First-principles data

Q: What does DFT-PBEsol give for neutral antisite molybdenum on the tantalum sublattice in TaMoS3Se (P3m1) (24-atom cell, chemical potentials of the pure elements) (remark: doubtful: it includes the strain energy of another functional's geometry)?
A: The formation energy is 0.49 eV.

Task: estimate the DFT-PBEsol result for the neutral nitrogen vacancy in sinoite (disilicon dinitride oxide) (30-atom cell, chemical potentials of the pure elements).
Answer: formation energy 5.64 eV

Task: estimate the DFT-PBEsol result for the neutral phosphorus vacancy in ordered In0.5Ga0.5P (R-3m) (28-atom cell, chemical potentials of the pure elements).
Answer: formation energy -0.20 eV

Q: What does PET-OMAD-S (machine-learned potential) give for the neutral sulfur vacancy (site 2 of 2) in Ga2Se2S (P1) (30-atom cell, chemical potentials of the pure elements)?
A: The formation energy is 2.72 eV.

Task: estimate the PW91 result for the neutral oxygen vacancy (3-fold site) in PbGeO4 (Cmmm) (24-atom cell, chemical potentials of the pure elements) (remark: doubtful: it includes the strain energy of another functional's geometry).
Answer: formation energy 1.77 eV

Q: What does PET-MAD-S 1.6 (machine-learned potential) give for the neutral sulfur vacancy (site 1 of 6) in hafnium niobium tin sulfide HfNbSnS6 (P3m1) (36-atom cell, chemical potentials of the pure elements) (remark: doubtful: it includes the strain energy of another functional's geometry)?
A: The formation energy is 1.90 eV.

Q: What does DFT-r2SCAN give for neutral antisite tin on the copper sublattice in CoCuSn2 intermetallic (P-3m1) (36-atom cell, chemical potentials of the pure elements)?
A: The formation energy is 0.66 eV.

Task: estimate the revTPSS result for a neutral Y vacancy (site 1 of 2) in Sc2Y3AlN6 (P2/m) (24-atom cell, from the pure elements) (remark: doubtful: it includes the strain energy of another functional's geometry).
Answer: formation energy 8.79 eV

Task: estimate the PBEsol+D3(BJ) result for the neutral germanium vacancy in ordered Sn0.5Ge0.5O2 (Pnc2) (24-atom cell, chemical potentials of the pure elements) (remark: doubtful: it includes the strain energy of another functional's geometry).
Answer: formation energy 12.13 eV

Q: What does DFT-PBEsol give for the neutral boron vacancy (site 2 of 4) in tungsten chromium boride WCrB8 (C2/m) (30-atom cell, chemical potentials of the pure elements)?
A: The formation energy is 2.93 eV.

Task: estimate the PBE+D3(BJ) result for the neutral tellurium vacancy in SbInSe2Te (R3m) (35-atom cell, chemical potentials of the pure elements) (remark: doubtful).
Answer: formation energy 1.41 eV

Task: estimate the DFT-PBEsol result for a neutral Se vacancy (site 2 of 3) in beta-Ga2Se3 (Cc) (30-atom cell, Ga-rich).
Answer: formation energy 0.44 eV

Q: What does DFT-PBE give for the neutral zinc vacancy in ordered Mg0.6Zn0.4O (R-3m) (40-atom cell, chemical potentials of the pure elements) (remark: doubtful: it includes the strain energy of another functional's geometry)?
A: The formation energy is 4.97 eV.

Task: estimate the DFT-PBEsol result for neutral antisite aluminum on the titanium sublattice in TiTaAl6 intermetallic (Cmmm) (32-atom cell, chemical potentials of the pure elements).
Answer: formation energy 2.55 eV

Q: What does DFT-r2SCAN give for the neutral oxygen vacancy (3-fold site) in sodium sulphate-III (28-atom cell, chemical potentials of the pure elements) (remark: doubtful: it includes the strain energy of another functional's geometry)?
A: The formation energy is 3.17 eV.

Task: estimate the DFT (LDA) result for the neutral tellurium vacancy (site 3 of 4) in ordered Sn0.25Ge0.75Te (Cm) (32-atom cell, chemical potentials of the pure elements) (remark: doubtful: it includes the strain energy of another functional's geometry).
Answer: formation energy 1.80 eV

Q: What does PET-MAD-S 1.6 (machine-learned potential) give for the neutral tin vacancy in ScLiSn intermetallic (F-43m) (24-atom cell, chemical potentials of the pure elements)?
A: The formation energy is 3.42 eV.

Task: estimate the DFT-r2SCAN result for a neutral S vacancy (5-fold site) in a sheet of SrBiS2F (20-atom cell, from the pure elements) (remark: doubtful).
Answer: formation energy 2.09 eV

Q: What does SevenNet-0 (machine-learned potential) give for the neutral selenium vacancy (site 1 of 4) in MoSeTe (P3m1) (36-atom cell, chemical potentials of the pure elements) (remark: doubtful: it includes the strain energy of another functional's geometry)?
A: The formation energy is 2.69 eV.

Q: What does DFT (LDA) give for the neutral oxygen interstitial in Ga6P5As (P3m1) (36-atom cell, chemical potentials of the pure elements) (remark: doubtful: it includes the strain energy of another functional's geometry)?
A: The formation energy is -1.65 eV.

Q: What does MACE-MPA-0 (machine-learned potential) give for the neutral selenium vacancy (site 2 of 4) in tantalum titanium selenide TaTi3Se8 (P-3m1) (36-atom cell, chemical potentials of the pure elements) (remark: doubtful: it includes the strain energy of another functional's geometry)?
A: The formation energy is 1.78 eV.

Task: estimate the PBE+D3(BJ) result for the neutral indium vacancy in zinc blende indium(III) nitride (supercell of 32 atoms, under indium-rich conditions) (remark: doubtful: it includes the strain energy of another functional's geometry).
Answer: formation energy 6.37 eV

Q: What does DFT-r2SCAN give for the neutral boron interstitial in Co2Ni2Si7Ge (Fmm2) (24-atom cell, chemical potentials of the pure elements)?
A: The formation energy is 3.62 eV.

Task: estimate the DFT (LDA) result for a neutral Se-on-S antisite in Al2SeS (P-6m2) (32-atom cell, from the pure elements) (remark: doubtful: it includes the strain energy of another functional's geometry).
Answer: formation energy 0.49 eV

Q: What does SevenNet-l3i5 (machine-learned potential) give for the neutral ruthenium vacancy in RuCoAl2 intermetallic (P4/mmm) (32-atom cell, chemical potentials of the pure elements)?
A: The formation energy is 1.10 eV.

Task: estimate the DFT-PBEsol result for the neutral molybdenum vacancy in MoZn7 intermetallic (Fm-3m) (supercell of 32 atoms, under molybdenum-rich conditions).
Answer: formation energy 2.22 eV

Task: estimate the DFT-PBEsol result for the neutral tin vacancy in A15 Zr3Sn (Pm-3n) (supercell of 32 atoms, under zirconium-rich conditions).
Answer: formation energy 2.68 eV

Task: estimate the rSCAN result for the neutral hydrogen interstitial in L10 PtFe (P4/mmm) (supercell of 32 atoms, under platinum-rich conditions) (remark: not the ground state; doubtful: it includes the strain energy of another functional's geometry).
Answer: formation energy 0.77 eV

Q: What does DFT-PBEsol give for the neutral hafnium vacancy (site 2 of 2) in ordered Hf0.6Ti0.4N (R-3m) (40-atom cell, chemical potentials of the pure elements) (remark: doubtful: it includes the strain energy of another functional's geometry)?
A: The formation energy is 3.67 eV.

Task: estimate the DFT-PBEsol result for the neutral magnesium vacancy (site 1 of 3) in MgCdSSe (Pmm2) (24-atom cell, chemical potentials of the pure elements).
Answer: formation energy 4.93 eV

Q: What does SCAN give for the neutral hydrogen interstitial in ordered Ge0.25Si0.75 (P1) (supercell of 24 atoms, under silicon-rich conditions) (remark: doubtful: it includes the strain energy of another functional's geometry)?
A: The formation energy is 1.64 eV.

Task: estimate the PBE+D3(BJ) result for a neutral lead self-interstitial in lead bismuth telluride PbBi4Te7 (P-3m1) (36-atom cell, chemical potentials of the pure elements).
Answer: formation energy 1.71 eV